* low quartz (SiO2), nearest-neighbor B_Si–H_i pair, charge 0, atom: O with 2 Si at 1.63 Å, 2.3 Å from the defect: r2SCAN O Bader charge q (ground state) -1.62 e, Δq_Bader(O) relative to the pristine bulk 0.00 e